DFT results

crystal, system, theory, energy relative to the R3m order with 25% unlike pairs [meV/atom]
CuPt-ordered Ga2PAs, "ordering with R3m symmetry, 50% of pairs unlike", DFT-PBE, 0.123